Computed values

Q: What does G0W0@r²SCAN give for rhombohedral NaMgScSe3 (R3m) (gap: G0W0)?
A: The theoretical least direct gap by G0W0, before the exciton is 3.81 eV.